Simulation summary

Q: What does r2SCAN+rVV10 give for the (101) face of Sr3CuAu2 (Pnma)?
A: The surface energy γ is 0.58 J m-2.

Task: estimate the r2SCAN+rVV10 result for the (102) face of AgMg2InTe4 (I-42m).
Answer: surface energy γ 0.44 J m-2

Task: estimate the r2SCAN+rVV10 result for thorium digermanide (Cmmm).
Answer: average volume per atom 23.2 Å^3/atom

Q: What does DFT-HSE06 give for Ba3B6O11F2 (P2_1)?
A: The calculated E_gap is 7.17 eV.

Task: estimate the r2SCAN+rVV10 result for the (013) face of Tb6HgSe4 (Cmcm).
Answer: work function φ 3.65 eV

Q: What does r2SCAN+U give for SrBi6V4O20 (P-1)?
A: The formation energy of a surface O vacancy is 3.82 eV.

Q: What does DFT-r2SCAN give for Mg3MnTe4 (P-4m2)?
A: The maximum local magnetic moment is 4.39 μB, the μ_0M_s is 0.00 T and the energy of the lowest non-ferromagnetic order relative to the ferromagnetic state is -49 meV per magnetic atom.

Q: What does DFT-r2SCAN give for the (102) surface of MnFe2Co3 (P4/mmm)?
A: The surface energy γ is 2.79 J m-2.

Q: What does r2SCAN+rVV10, quasi-harmonic to first order give for ZrNb3C4 (R-3m)?
A: The direction-averaged linear expansion coefficient αL(300 K) computed with the r2SCAN functional is 6.5 ×10⁻⁶ K⁻¹, the mean αL (r²SCAN, 300–1000 K) is 7.7 ×10⁻⁶ K⁻¹, the mode-averaged Grüneisen parameter at 300 K calculated with the r²SCAN functional is 2.11 and the r2SCAN thermal pressure coefficient at 300 K is 5.64 MPa/K.

Q: What does r2SCANh give for Zn12ThSi5O24 (P1)?
A: The magnetic moment is 0.00 μB per atom.

Task: estimate the r2SCAN0 result for Ba24TiSi7O40 (I-4m2).
Answer: magnetic moment 0.00 μB per atom

Q: What does DFT-r2SCAN give for the (112) face of Ir4Ge5 (P-4c2)?
A: The r2SCAN molecular adsorption energy of N2 is -0.95 eV.

Q: What does B3LYP give for Mg8Hg7SnO16 (C2/m)?
A: The enthalpy of formation is -1.59 eV atom⁻¹.

Q: What does the study of doping limits (r2SCAN+rVV10, against HSE06's band edges) give for Mg3TeSe2 (Cc)?
A: The n-type Fermi-level limit below EC is -0.49 eV, the p-type doping limit relative to the valence band maximum is 0.44 eV and the lower of the two doping limits, each measured into the gap from its band edge is -0.49 eV.

Q: What does vdW-DF-cx give for NbTe5 (Cmcm)?
A: The density is 6.75 g/cm3, the E_compound − E_competing phases is 65 meV/atom and the electronic DOS g(EF) is 0.55 per eV per atom.

Task: estimate the DFT-r2SCAN result for CeRhAsN (P4/nmm).
Answer: equilibrium crystal shape (ECS) elongation 1, flatness of the crystal's equilibrium form 1.55, weighted surface energy of the Wulff shape 1.04 J m-2, E_f of a 5 nm nanoparticle -1.121 eV atom⁻¹, ECS sphericity 0.89 and A({001})/A_total from the Wulff construction 9 %